DFT results

monoclinic CuZnGaSe3 in #8, (010) surface, film 4.0 angstroms in thickness; HISS; calculated smallest valence-to-conduction band gap at the same k-point: 3.078 eV
Ca2HfO4 in Pbam, (100) surface, 11.4 Å film; hybrid DFT (HSE06); calculated smallest valence-to-conduction band gap at the same k-point: 3.759 eV
orthorhombic Pb4SnS3Se2 in #44; DFT (PBEsol); calculated smallest valence-to-conduction band gap at the same k-point: 0.145 eV
tetragonal CdSn3Te4 in #123, (110) surface, film 9.3 angstroms in thickness; HISS (remark: doubtful); calculated smallest valence-to-conduction band gap at the same k-point: 0.932 eV [experiment: CdSn3Te4 (rock salt, Fm-3m): optical gap 0.8 eV (film, 298 K, direct, approximate, optical transmission)]
LuNbO4 in C2/m; hybrid DFT (HSE06); calculated smallest valence-to-conduction band gap at the same k-point: 5.449 eV
tetragonal LiO2Cl in #138; HSE12s; calculated smallest valence-to-conduction band gap at the same k-point: 4.813 eV
orthorhombic SiGe in #69, (100) surface, 13.7-Å-thick slab passivated with hydrogen; BEEF-vdW; calculated smallest valence-to-conduction band gap at the same k-point: 1.060 eV
orthorhombic KGeNO in #29, (100) surface, film 5.7 angstroms in thickness; HISS+SOC; calculated smallest valence-to-conduction band gap at the same k-point: 4.053 eV
monoclinic Ag2SO3 in #14, (001) surface, film 14.1 angstroms in thickness; HSE12; calculated smallest valence-to-conduction band gap at the same k-point: 4.579 eV [experiment: bulk Ag2SO3 (P21/c): optical gap 3.31 eV (powder, UV-vis diffuse reflectance)]
monoclinic Cd5S2Se2Te in #8, (010) surface, film 4.3 angstroms in thickness; SCAN+rVV10; calculated smallest valence-to-conduction band gap at the same k-point: 2.320 eV
orthorhombic RbKAuAs in #40, (110) surface, film 4.9 angstroms in thickness; hybrid DFT (HSE06); calculated smallest valence-to-conduction band gap at the same k-point: 0.604 eV
SrZrO3 in C2/c; hybrid DFT (HSE06); calculated smallest valence-to-conduction band gap at the same k-point: 5.828 eV
orthorhombic Rb2CdFCl3 in #71, (010) surface, film 12.9 angstroms in thickness; HSE12s; calculated smallest valence-to-conduction band gap at the same k-point: 5.058 eV
monoclinic Ba2SiO4 in #11, (010) surface, film 14.2 angstroms in thickness; DFT (r2SCAN); calculated smallest valence-to-conduction band gap at the same k-point: 4.158 eV
orthorhombic P2S3 in #31, freestanding sheet, 4-layer; HSE12s; calculated smallest valence-to-conduction band gap at the same k-point: 3.461 eV
rhombohedral Mo4Se7S in #160, freestanding sheet, 2-layer; HSEsol; calculated smallest valence-to-conduction band gap at the same k-point: 1.908 eV